* intermetallic PdNi$_{2}$Cd (P4/mmm, No. 123): PBEsol+SOC near-Fermi-level density of states (DOS, window half-width ≈ 0.2 eV) 1.063 states/eV per atom, highest spin moment of any atom 0.445 μB, largest single-atom μ$_{orb}$ (magnitude) 0.039 μB
* vanadium sulfide (VS$_{2}$) (P4$_{2}$/mnm, No. 136), +3.38% shear deformation between [001] and [110]: OFR2 near-Fermi-level density of states (DOS, window half-width ≈ 0.2 eV) 0.845 states/eV per atom, strain energy 4.321 meV per atom, shear stress 2.444 GPa
* iridium germanide (IrGe) (Pnma, No. 62): rMS-RPBEl near-Fermi-level density of states (DOS, window half-width ≈ 0.2 eV) 0.538 states/eV per atom
* LaTlInAsSe$_{4}$ (P2/m, No. 10): HSE06 near-Fermi-level density of states (DOS, window half-width ≈ 0.2 eV) 0.020 states/eV per atom
* ζ′-Au$_{5}$Sn: revTPSS near-Fermi-level density of states (DOS, window half-width ≈ 0.2 eV) 0.265 states/eV per atom
* Heusler MnFe$_{2}$Si, +3% (001) biaxial strain, out-of-plane dimension fixed: HSE06 near-Fermi-level density of states (DOS, window half-width ≈ 0.2 eV) 0.473 states/eV per atom, spin polarization ratio near the Fermi energy -43.14 %, highest spin moment of any atom 3.475 μB
* CdCo$_{2}$AsP (I4mm, No. 107): PBEsol near-Fermi-level density of states (DOS, window half-width ≈ 0.2 eV) 0.662 states/eV per atom, spin polarization ratio near the Fermi energy -8.35 %, highest spin moment of any atom 0.220 μB
* tantalum tungsten boride (Ta$_{2}$WB$_{6}$) (R$\bar{3}$m, No. 166): HSE06 near-Fermi-level density of states (DOS, window half-width ≈ 0.2 eV) 0.293 states/eV per atom
* palladium germanide (Pd$_{3}$Ge) (P6$_{3}$/mmc, No. 194): r2SCAN+rVV10 near-Fermi-level density of states (DOS, window half-width ≈ 0.2 eV) 0.316 states/eV per atom
* YMnFeGe2 (I-4m2), +1.5% biaxial strain in the (001) plane: HISS near-Fermi-level density of states (DOS, window half-width ≈ 0.2 eV) 0.322 states/eV per atom, spin polarization ratio near the Fermi energy -22.84 %, highest spin moment of any atom 3.792 μB
* intermetallic MoIr$_{3}$ (P6$_{3}$/mmc, No. 194), -0.5% equibiaxial strain in (0001): PBEsol (remark: doubtful: the average over energy may be far from the value at the Fermi level itself, and can even change the other way) near-Fermi-level density of states (DOS, window half-width ≈ 0.2 eV) 0.576 states/eV per atom
* Y$_{4}$Sb$_{3}$S (Pmm2, No. 25): BEEF-vdW near-Fermi-level density of states (DOS, window half-width ≈ 0.2 eV) 0.363 states/eV per atom
* CaPdPO$_{6}$ (P312, No. 149), -1.2% equibiaxial strain in (0001): PBEsol (remark: doubtful: the average over energy may be far from the value at the Fermi level itself, and can even change the other way) near-Fermi-level density of states (DOS, window half-width ≈ 0.2 eV) 0.679 states/eV per atom
* HCl (Fm$\bar{3}$m, No. 225), at a pressure of 1.5 GPa: rev-vdW-DF2 near-Fermi-level density of states (DOS, window half-width ≈ 0.2 eV) 0.326 states/eV per atom, average electron speed at the Fermi level 3.105 10⁵ m/s
* Zn2AuAl (P4/mmm), on the lattice of Ag2AuAl: LDA near-Fermi-level density of states (DOS, window half-width ≈ 0.2 eV) 0.328 states/eV per atom
* barium cadmium bismuth bromide (BaCdBiBr) (P4/nmm, No. 129): TASK near-Fermi-level density of states (DOS, window half-width ≈ 0.2 eV) 0.096 states/eV per atom
* intermetallic Ta$_{2}$W$_{3}$Mo$_{2}$ (R$\bar{3}$m, No. 166), +2% (0001) biaxial strain, out-of-plane dimension fixed: HSE12s near-Fermi-level density of states (DOS, window half-width ≈ 0.2 eV) 0.354 states/eV per atom, strain energy 25.21 meV per atom, ⟨σ$_{∥}$⟩ (tension positive) 11.85 GPa
* intermetallic La$_{2}$Pd$_{2}$In (P4/mbm, No. 127): r2SCAN near-Fermi-level density of states (DOS, window half-width ≈ 0.2 eV) 0.529 states/eV per atom, VRH shear modulus G 28.21 GPa, polycrystalline Young's modulus (Hill) 75.21 GPa, C11 100.9 GPa, C12 59.38 GPa, C13 62.33 GPa
* indium palladium telluride (InPd$_{6}$Te) (P4/mmm, No. 123), +2% axial strain along [110] at fixed cross-section: HSE06 near-Fermi-level density of states (DOS, window half-width ≈ 0.2 eV) 0.309 states/eV per atom, strain energy 4.138 meV per atom, axial stress under uniaxial loading (tensile positive) 3.974 GPa
* intermetallic InBi (P4/mmm, No. 123), at a pressure of 4 GPa: BLYP near-Fermi-level density of states (DOS, window half-width ≈ 0.2 eV) 0.557 states/eV per atom
* Mo$_{4}$GaGeC$_{2}$ (P$\bar{6}$m2, No. 187), uniaxial strain ∥ [0001]: -4.5%: TM near-Fermi-level density of states (DOS, window half-width ≈ 0.2 eV) 0.525 states/eV per atom
* MnFe2Si3 (Cmmm): PBEsol+SOC near-Fermi-level density of states (DOS, window half-width ≈ 0.2 eV) 0.564 states/eV per atom, highest spin moment of any atom 1.579 μB, largest single-atom μ$_{orb}$ (magnitude) 0.030 μB
* ruthenium germanide (RuGe$_{2}$) (P4/mmm, No. 123), fixed RuSi$_{2}$ cell: r2SCAN near-Fermi-level density of states (DOS, window half-width ≈ 0.2 eV) 0.296 states/eV per atom, VRH shear modulus G 91.98 GPa, polycrystalline Young's modulus (Hill) 246.5 GPa, C11 419.3 GPa, C12 131.5 GPa, C13 176.1 GPa
* HfRh5 (Cmmm), -0.5% biaxial strain in the (001) plane: HSE06 near-Fermi-level density of states (DOS, window half-width ≈ 0.2 eV) 0.700 states/eV per atom, strain energy 0.908 meV per atom, ⟨σ$_{∥}$⟩ (tension positive) -2.062 GPa
* Sc$_{5}$P$_{4}$Se (Immm, No. 71): SCAN near-Fermi-level density of states (DOS, window half-width ≈ 0.2 eV) 0.180 states/eV per atom
* intermetallic V$_{3}$W$_{3}$RhGa (R3, No. 146): MS2 near-Fermi-level density of states (DOS, window half-width ≈ 0.2 eV) 1.239 states/eV per atom
* In$_{2}$AlNAs$_{2}$ (P$\bar{3}$m1, No. 164): revTPSS near-Fermi-level density of states (DOS, window half-width ≈ 0.2 eV) 0.342 states/eV per atom
* Hf3Ga5 (Pmmm): MVS near-Fermi-level density of states (DOS, window half-width ≈ 0.2 eV) 0.413 states/eV per atom
* intermetallic BaAuZn$_{2}$Ga (I4mm, No. 107): PBEsol near-Fermi-level density of states (DOS, window half-width ≈ 0.2 eV) 0.549 states/eV per atom, VRH shear modulus G 14.38 GPa, polycrystalline Young's modulus (Hill) 40.10 GPa, C11 108.8 GPa, C12 22.67 GPa, C13 55.08 GPa
* In$_{2}$GeSTe$_{2}$ (P3m1, No. 156): LDA near-Fermi-level density of states (DOS, window half-width ≈ 0.2 eV) 0.308 states/eV per atom
* V8Zn (I4/mmm): PBEsol (remark: doubtful: the average over energy may be far from the value at the Fermi level itself, and can even change the other way) near-Fermi-level density of states (DOS, window half-width ≈ 0.2 eV) 1.216 states/eV per atom
* ordered Sn$_{0.5}$Ge$_{0.125}$Si$_{0.375}$ (Cm, No. 8): LAK near-Fermi-level density of states (DOS, window half-width ≈ 0.2 eV) 0.016 states/eV per atom